Computed values

NbFe2In intermetallic in Fm-3m, No. 225 / HSE06 / length of lattice vector a: 6.068 Å / density: 9.494 g/cm3 / average nearest-neighbor distance ⟨dNN⟩: 2.628 Å / minimum first-shell coordination distance d_min of Nb: 2.628 Å / longest Nb–X distance (X = first-shell neighbor): 2.628 Å
zinc aluminum selenide (ZnAl2Se4) in I-42m, No. 121, -1% biaxial strain parallel to (110) / HSE06 / length of lattice vector a: 5.436 Å / c lattice constant: 11.27 Å / density: 4.340 g/cm3 / average nearest-neighbor distance ⟨dNN⟩: 2.411 Å / minimum first-shell coordination distance d_min of Zn: 2.459 Å / longest Zn–X distance (X = first-shell neighbor): 2.462 Å; vs measured: unstrained ZnAl2Se4 (chalcopyrite type, I-4): density 4.37 g/cm³
La2Rh intermetallic in R-3m, No. 166 / PBEsol / length of lattice vector a: 4.242 Å / c lattice constant: 16.97 Å / density: 7.170 g/cm3 / average nearest-neighbor distance ⟨dNN⟩: 2.844 Å
Ba2SiO4 in Fddd, No. 70 / r2SCAN / length of lattice vector a: 6.718 Å / b-axis lattice constant: 10.59 Å / c lattice constant: 13.75 Å / density: 4.978 g/cm3 / average nearest-neighbor distance ⟨dNN⟩: 1.938 Å; vs measured: Ba2SiO4 (Pnma): density 5.4 g/cm³
ordered Mg0.5Zn0.5S in P-4m2, No. 115, +1% biaxial strain parallel to (001) / r2SCAN / length of lattice vector a: 3.935 Å / c lattice constant: 5.467 Å / density: 3.017 g/cm3 / average nearest-neighbor distance ⟨dNN⟩: 2.378 Å / minimum first-shell coordination distance d_min of Zn: 2.359 Å / longest Zn–X distance (X = first-shell neighbor): 2.359 Å
zinc-blende AgBr / HSE06 / length of lattice vector a: 6.298 Å / density: 4.994 g/cm3 / average nearest-neighbor distance ⟨dNN⟩: 2.727 Å / average distance from Ag to its 4 nearest neighbors: 2.727 Å; vs measured: AgBr (cubic, Fm-3m): density 6473 kg/m³ (293 K)
ordered Sc0.4In0.4Ga0.2N in R-3m, No. 166 / r2SCAN / length of lattice vector a: 3.208 Å / c lattice constant: 38.60 Å / density: 6.653 g/cm3 / average nearest-neighbor distance ⟨dNN⟩: 2.243 Å
YScO4 in Cm, +1% biaxial strain in the (010) plane / r2SCAN / length of lattice vector a: 6.754 Å / b-axis lattice constant: 3.519 Å / c lattice constant: 6.004 Å / density: 4.631 g/cm3 / average nearest-neighbor distance ⟨dNN⟩: 1.930 Å / minimum first-shell coordination distance d_min of Y: 2.214 Å
NaCuHgSnSe4 in I-4, No. 82 / r2SCAN / length of lattice vector a: 5.870 Å / c lattice constant: 12.73 Å / density: 5.466 g/cm3 / average nearest-neighbor distance ⟨dNN⟩: 2.527 Å / minimum first-shell coordination distance d_min of Hg: 2.697 Å / longest Hg–X distance (X = first-shell neighbor): 2.697 Å
BaSrLuAsO6 in F-43m, No. 216 / r2SCAN / length of lattice vector a: 8.053 Å / density: 7.259 g/cm3 / average nearest-neighbor distance ⟨dNN⟩: 2.083 Å
ReSSe in P3m1, No. 156 / r²SCAN+D3(BJ) (remark: doubtful: two programs disagree under rVV10) / length of lattice vector a: 3.294 Å / c lattice constant: 24.49 Å
Ti3Pt in Pm-3n / r2SCAN / length of lattice vector a: 5.022 Å / density: 8.878 g/cm3 / average nearest-neighbor distance ⟨dNN⟩: 2.585 Å; vs measured: a = 5.031 Å (A15)
palladium nickel germanide (PdNi2Ge4) in R-3m, No. 166, +1.5% biaxial strain parallel to (0001) / r2SCAN / length of lattice vector a: 3.867 Å / c lattice constant: 25.15 Å / density: 7.868 g/cm3 / average nearest-neighbor distance ⟨dNN⟩: 2.446 Å / minimum first-shell coordination distance d_min of Ge: 2.387 Å / longest Ge–X distance (X = first-shell neighbor): 2.992 Å
Cs2RbAsF6 in Fm-3m, No. 225 / HSE06 / length of lattice vector a: 9.499 Å / density: 4.186 g/cm3 / average nearest-neighbor distance ⟨dNN⟩: 2.382 Å
trigonal Li2ZrF6 / r2SCAN / length of lattice vector a: 4.951 Å / c lattice constant: 4.641 Å / density: 3.692 g/cm3 / average nearest-neighbor distance ⟨dNN⟩: 2.007 Å; vs measured: a = 4.97, c = 4.66 Å
potassium silver oxide (KAgO) in P4/nmm, No. 129 / r2SCAN / length of lattice vector a: 3.859 Å / c lattice constant: 6.881 Å / density: 5.281 g/cm3 / average nearest-neighbor distance ⟨dNN⟩: 2.606 Å / average distance from Ag to its 4 nearest neighbors: 2.531 Å; vs measured: KAgO (tetragonal, I-4): density 4.04 g/cm³ (X-ray density)
ZrRhCuSn intermetallic in F-43m, No. 216 / r2SCAN / length of lattice vector a: 6.445 Å / density: 9.338 g/cm3 / average nearest-neighbor distance ⟨dNN⟩: 2.791 Å
lead cadmium tin telluride (Pb2CdSnTe4) in R3m, No. 160, -1% axial strain in the [0001] direction / r2SCAN / length of lattice vector a: 4.533 Å / c lattice constant: 43.61 Å / density: 7.420 g/cm3 / average nearest-neighbor distance ⟨dNN⟩: 3.161 Å / minimum first-shell coordination distance d_min of Pb: 3.230 Å / longest Pb–X distance (X = first-shell neighbor): 3.264 Å
SiS2 in P3221, at 1.5 GPa / r2SCAN / length of lattice vector a: 5.671 Å / c lattice constant: 6.753 Å / density: 2.442 g/cm3 / average nearest-neighbor distance ⟨dNN⟩: 2.133 Å / minimum first-shell coordination distance d_min of S: 2.133 Å / longest S–X distance (X = first-shell neighbor): 2.137 Å; vs measured: SiS2 (orthorhombic, Ibam) at ambient pressure: density 2.02 g/cm³
chalcopyrite ZnSnN2, at 7.5 GPa / HSE06 / length of lattice vector a: 4.671 Å / c lattice constant: 9.446 Å / density: 6.835 g/cm3 / average nearest-neighbor distance ⟨dNN⟩: 2.027 Å / minimum first-shell coordination distance d_min of Sn: 2.036 Å / longest Sn–X distance (X = first-shell neighbor): 2.036 Å
La2AsSe in P4/mmm, No. 123 / r2SCAN / length of lattice vector a: 4.351 Å / c lattice constant: 6.137 Å / density: 6.170 g/cm3 / average nearest-neighbor distance ⟨dNN⟩: 3.069 Å
MgZr3 intermetallic in I4/mmm, No. 139 / r2SCAN / length of lattice vector a: 4.438 Å / c lattice constant: 9.142 Å / density: 5.496 g/cm3 / average nearest-neighbor distance ⟨dNN⟩: 3.138 Å / minimum first-shell coordination distance d_min of Mg: 3.138 Å / longest Mg–X distance (X = first-shell neighbor): 3.185 Å
Mg2Pd2Al intermetallic in C2/m, No. 12 / r2SCAN / length of lattice vector a: 8.751 Å / b-axis lattice constant: 5.545 Å / c lattice constant: 4.014 Å / density: 5.528 g/cm3 / average nearest-neighbor distance ⟨dNN⟩: 2.586 Å / average distance from Pd to its 10 nearest neighbors: 2.742 Å
AgAsO3 in C2/m, No. 12 / r2SCAN / length of lattice vector a: 4.998 Å / b-axis lattice constant: 8.442 Å / c lattice constant: 6.242 Å / density: 6.291 g/cm3 / average nearest-neighbor distance ⟨dNN⟩: 1.933 Å / interaxial angle β in the conventional cell: 112.3 degrees